Crystal, Symmetry, Case, Functional, Remark, Result
EuFe2As2 (101), I4/mmm, 11.0 Å slab, r2SCAN, -, net spin moment 2.3 μB per atom
B2 CsH (110), -, 21.8 Å slab, PBE+D3(BJ), doubtful: it includes the strain energy of another functional's geometry, E_surf 0.3 J/m^2
TaMoS4, P-6m2, "I atom occupying a S lattice site (next to 3 Mo), 1 out of 36", PET-OMAD-S (machine-learned potential), doubtful: it includes the strain energy of another functional's geometry, energy of substitution 1.3 eV
MoCo3 (111), Pm-3m, 6.1 Å slab, PBEsol, -, E_surf 3.0 J/m^2